DFT results

r²SCAN+rVV10 gives the reaction Ta-O-H* + SiH3(NiPr2) → Ta-O-SiH3* + HNiPr2 (next cycle's ligand exchange; following O-H* + TaCl5 → O-TaCl4* + HCl and then O-TaCl4* + H2O → O-TaCl3(OH)* + HCl and then O-TaCl3(OH)* + H2O → O-TaCl2(OH)2* + HCl and then O-TaCl2(OH)2* + H2O → O-TaCl(OH)3* + HCl and then O-TaCl(OH)3* + H2O → O-Ta(OH)4* + HCl; the grafted Ta is bonded to one O and one OH of the surface) on α-cristobalite SiO2(101) slab with 4.9 single Si–OH groups per square nanometer of surface (computational cell spanning 1.63 nm^2) (remark: the saddle covers only a later part of the step) a saddle-point distance R(H···N) of the bond formed in the reaction of 1.03 Å, a saddle-point distance R(Si···O) of the bond formed in the reaction of 2.40 Å, a saddle-point distance R(O···H) of the bond broken in the reaction of 1.86 Å and a saddle-point distance R(Si···N) of the bond broken in the reaction of 1.86 Å.